Computed values

L12 Ni3Sn (space group No. 221), ε = +2.4% along [001], all other strain components zero
functional: MS-B86bl
average vF: 1.455 10⁵ m/s
strain energy: 5.372 meV/atom
σ_uniaxial (tensile > 0): 6.182 GPa

alpha-Ti, +4.5% [0001]/[11-20] shear strain
functional: SG4
average vF: 2.616 10⁵ m/s
strain energy: 4.819 meV/atom
shear stress component: 1.958 GPa

HfZrN2 (space group No. 187)
functional: PBEsol+SOC
remark: doubtful
average vF: 4.685 10⁵ m/s

YHfPt2 (space group No. 123)
functional: HSE06
average vF: 6.324 10⁵ m/s

Ga2RuIr (space group No. 225)
functional: PBEsol
remark: doubtful
average vF: 7.030 10⁵ m/s

NpS (space group No. 225)
functional: PBEsol
average vF: 1.145 10⁵ m/s
spin polarization P close to the Fermi level: 78.48 %
isotropic shear modulus μ (Hill approximation): 55.62 GPa
Young's modulus (Voigt–Reuss–Hill average): 143.4 GPa
single-crystal elastic constant C11: 321.6 GPa
single-crystal elastic constant C12: 9.67 GPa

RhPd3 (space group No. 47)
functional: r2SCAN
average vF: 3.689 10⁵ m/s
spin polarization P close to the Fermi level: -44.37 %

AgPd2Zn (space group No. 123), P4/mmm symmetry prior to optimization
functional: PBEsol
remark: doubtful
average vF: 9.311 10⁵ m/s

YbPd2Pt (space group No. 123), under biaxial strain of -1.6% in the (001) plane
functional: LDA+SOC
average vF: 0.660 10⁵ m/s
strain energy: 5.731 meV/atom
mean biaxial stress (tension positive): -3.541 GPa

tetragonal CsO2 (space group No. 139)
functional: WC
average vF: 0.955 10⁵ m/s

GaAlNSb (space group No. 156)
functional: LDA
remark: doubtful
average vF: 5.730 10⁵ m/s

B2 ScAs
functional: WC
remark: doubtful
average vF: 2.911 10⁵ m/s